Calculated properties

- In2Al6SnSb7 in Imm2, middle pair: SCAN+rVV10 (remark: doubtful: it includes the strain energy of another functional's geometry) pair interaction energy (negative = attractive) -0.203 eV
- Ba2S in P4/nmm, neutral N interstitial, 24-atom cell: r2SCAN+SOC near-Fermi-level density of states (DOS, window half-width ≈ 0.4 eV) 0.689 states/eV per atom
- V2Pd2AgAu in C2: DFT-PBEsol (remark: doubtful) density ρ 11.73 g/cc, average distance from each atom to its closest neighbor 2.697 Å, average distance from Au to its 12 nearest neighbors 2.748 Å, average distance from Ag to its 12 nearest neighbors 2.750 Å
- Ta3WMo2, (100) film, about 9 Å thick (on the ordered crystal's own axes): DFT-PBEsol work function Φ 4.78 eV
- FrTl2Cl3 in I4/mmm, (100) surface, 4.7 Å film: mBEEF (remark: doubtful: it includes the strain energy of another functional's geometry) surface energy γ 0.14 J/m2
- Hf₂Ti₂SnS₁₀, Te_S (next to 1 Sn and 2 Ti) in a sheet, 1 of 30 replaced: TM ionization potential (IP) 6.18 eV
- Sc2SbTe in P4/mmm, (110) surface, 5.8 Å film: r2SCAN+SOC (remark: doubtful: it includes the strain energy of another functional's geometry) surface energy γ 0.43 J/m2
- half-Heusler ZrRuSb(110) surface, 15.5-Å-thick slab: DFT-HSE06 work function Φ 3.91 eV
- BeHgS₂(112̄0) surface in R3m, 9.3-Å-thick slab: r2SCAN+D4 electron affinity 4.13 eV
- B₂AsP in P4̄m2, neutral V_As, pure-element reservoirs, 32-atom supercell: DFT-r2SCAN formation energy 5.41 eV
- Zr₂PdGe₂ in C2/m, neutral V_Zr (15-fold site), 30-atom simulation cell: SG4 near-Fermi-level density of states (DOS, window half-width ≈ 0.4 eV) 0.524 states/eV per atom
- LiLa₂FeO₆ in R3̄, neutral Liᵢ, 40-atom simulation cell: DFT-PBEsol (remark: not the ground state) theoretical widest gap in the density of states around EF 0.749 eV, theoretical HOMO-LUMO gap 0.000 eV
- Ba₂TlNbO₆ in C2/m, P_O (4-fold site), 1 of 24 replaced: DFT-PBEsol net μ_spin per cell 1 μB, largest local magnetic moment (spin contribution) 0.440 μB
- Mg₃ZnO₄ in C2/m, neutral V_O (site 2 of 4), 32-atom simulation cell: DD-r2SCANH theoretical widest gap in the density of states around EF 4.457 eV, theoretical HOMO-LUMO gap 4.457 eV
- CoNiCu(100) surface in P4/nmm, 3.7-Å-thick slab: DFT-PBEsol average distance from each atom to its closest neighbor 2.348 Å, slab thickness between the outermost nuclei 2.407 Å, minimum interatomic distance 2.243 Å
- CsCl-type PdIn, As_In, 1 of 16 replaced: DFT-r2SCAN (remark: doubtful) substitution energy 0.95 eV
- gray antimony (Sb), Mg_Sb, 1 of 32 replaced: r2SCAN+SOC near-Fermi-level density of states (DOS, window half-width ≈ 0.4 eV) 0.203 states/eV per atom
- BaAgCuSeS in C2/m: DFT-PBEsol formation energy -0.88 eV atom⁻¹
- PtPd₄Se₈ in R3̄m: PBEsol+DMFT largest persistent d-electron local moment in the paramagnet 0.074 μB, maximum instantaneous local moment of a d shell 0.982 μB
- Ca₃LaAl₈ in R3m, Ta_Ca (next to 12 Al, 3 Ca and 1 La), 16.7% Ta doping: DFT-r2SCAN near-Fermi-level density of states (DOS, window half-width ≈ 0.4 eV) 0.468 states/eV per atom
- Rb2MgCdF6 in Fm-3m: DFT-r2SCAN mean atomic volume 15.1 Å³/atom
- MgBi₂Te₄ in R3̄m, ultrathin sheet, 1-layer-thick film: r2SCAN+rVV10 ionization potential (IP) 5.41 eV
- Be₂SeTe(110) surface in I4̄2d, 7.6-Å-thick slab: PBEsol+D3 theoretical E_gap 2.05 eV
- SnPt4S10 in P-1, Fe substituting for Pt (site 2 of 2), 1 in 8: DFT-HSE06 (remark: doubtful: it includes the strain energy of another functional's geometry) substitution energy 0.85 eV
- ScInSe₂(112̄0) surface in R3̄m, 7.7-Å-thick slab: SevenNet-0 (machine-learned potential) surface energy γ 0.41 J/m2
- ThIrSi₃(100) surface in I4mm, 6.4-Å-thick slab: DFT-r2SCAN work function Φ 4.11 eV
- Ga₇AlP₆As₂ in Cmm2: M08-HX theoretical widest gap in the density of states around EF 3.823 eV, theoretical HOMO-LUMO gap 3.823 eV
- LuCu₂O₄ in I4₁/a, neutral V_Cu, 28-atom simulation cell: DFT-r2SCAN average outward displacement of the defect's nearest neighbors 0.221 Å, largest displacement of a host atom 0.300 Å
- Hf₃CoGe₂(100) surface in Pnma, 5.3-Å-thick slab: optB88-vdW near-Fermi-level density of states (DOS, window half-width ≈ 0.2 eV) 1.010 states/eV per atom
- SiSn(001) surface in I2₁3, 3.6-Å-thick slab passivated with hydrogen: HSEsol theoretical minimum vertical band gap 2.659 eV
- Ti3VPd8 in C2/m: DFT-PBEsol (remark: doubtful: it relaxed to a cell whose proportions differ from the given one's by over 8%) net magnetization 0.09 μB per atom
- PrRuGe in P4/nmm: BEEF-vdW net magnetization 0.89 μB per atom